AbbA/BaC-stacked ZrSSe over GaSe (S, Zr and Se planes from the bottom up), sites lettered from the bottom, anions in capitals, strained to a common lattice by r2SCAN+rVV10 (remark: not checked against measurements) → van der Waals gap (distance between facing atomic planes) 3.216 Å, electrostatic potential jump from the vacuum below to the vacuum above -121.6 mV, interlayer shear phonon frequency with the layers treated as rigid 12.3 cm⁻¹, layer-breathing phonon frequency with the layers treated as rigid 28.8 cm⁻¹, electron transfer between the layers (positive when the upper layer gains electrons) 1.41 ×10¹² cm⁻²
PtSSe(Se-Pt-S)/PtS₂ in AbC AbC stacking, PtSSe on top and its atoms listed from the bottom, sites lettered from the bottom, anions in capitals, strained to a common lattice by r2SCAN+rVV10 (remark: not checked against measurements) → van der Waals gap (distance between facing atomic planes) 2.925 Å, electrostatic potential jump from the vacuum below to the vacuum above -543.7 mV, interlayer shear phonon frequency with the layers treated as rigid 19.5 cm⁻¹, layer-breathing phonon frequency with the layers treated as rigid 23.7 cm⁻¹, electron transfer between the layers (positive when the upper layer gains electrons) -6.17 ×10¹² cm⁻²
AbA BcB-stacked Janus bilayer WSSe (Se-W-S/S-W-Se), at -2% biaxial strain, sites lettered from the bottom, anions in capitals by optB86b-vdW (remark: not checked against measurements; sensitive to the choice of valence shells) → van der Waals gap (distance between facing atomic planes) 3.055 Å
AbbA BccB stacking configuration of a parallel GaS bilayer, under a vertical pressure of 2 GPa, sites lettered from the bottom, anions in capitals by DFT (LDA) (remark: not checked against measurements) → van der Waals gap (distance between facing atomic planes) 2.756 Å, electrostatic potential jump from the vacuum below to the vacuum above -39.8 mV, interlayer shear phonon frequency with the layers treated as rigid 25.0 cm⁻¹, layer-breathing phonon frequency with the layers treated as rigid 44.8 cm⁻¹, ⟨φ⟩_top − ⟨φ⟩_bottom (layer averages of the electrostatic potential at the atoms) -40.7 mV
parallel bilayer of GaSe-type GaTe in AbbA BccB stacking, sites lettered from the bottom, anions in capitals by r2SCAN+rVV10 → van der Waals gap (distance between facing atomic planes) 3.556 Å, interlayer shear phonon frequency with the layers treated as rigid 11.8 cm⁻¹, layer-breathing phonon frequency with the layers treated as rigid 20.5 cm⁻¹
a bilayer of H-MoSTe (Te-Mo-S from the bottom) on MoSe2 in AbA BcB stacking, sites lettered from the bottom, anions in capitals, strained to a common lattice by DFT (LDA) (remark: not checked against measurements) → van der Waals gap (distance between facing atomic planes) 3.298 Å, electrostatic potential jump from the vacuum below to the vacuum above -1303.2 mV, interlayer shear phonon frequency with the layers treated as rigid 17.1 cm⁻¹, layer-breathing phonon frequency with the layers treated as rigid 28.6 cm⁻¹
AbBcBbA BcCaCcB-stacked bilayer WSi₂N₄ with parallel layer orientation, under a vertical pressure of 4 GPa, sites lettered from the bottom, anions in capitals by DFT (LDA) (remark: not checked against measurements) → van der Waals gap (distance between facing atomic planes) 2.687 Å, electrostatic potential jump from the vacuum below to the vacuum above 287.5 mV, interlayer shear phonon frequency with the layers treated as rigid 22.3 cm⁻¹, layer-breathing phonon frequency with the layers treated as rigid 41.5 cm⁻¹, ⟨φ⟩_top − ⟨φ⟩_bottom (layer averages of the electrostatic potential at the atoms) 279.7 mV